First-principles data

Formula	Symmetry	System	Theory	Remark	Result
Hf4Nb2TiC7	Imm2	-	DFT (r2SCAN)	-	unit cell dimension a 3.218 angstrom; b 4.556 angstrom; c lattice constant 22.54 angstrom
Zn3Ga5	R-3m	neutral Zn vacancy, 32-atom cell, Ga-rich	SG4	doubtful: it includes the strain energy of another functional's geometry	formation enthalpy 0.49 eV